Ge on Ga's site with added H near the interface of amorphous Al2O3 on amorphous InGa3Zn2O8, 2.1 Å into the amorphous InGa3Zn2O8 from interface 1; HSE (remark: one site in one model; one charge is only metastable; the glass itself may hold the carrier; includes a wider rearrangement of the stack; this method missed its lab check); (+2/+1) charge transition level above the a-InGa$_3$Zn$_2$O$_8$ VBM: 3.73 eV; (+2/0) charge transition level above the a-InGa$_3$Zn$_2$O$_8$ VBM: 2.94 eV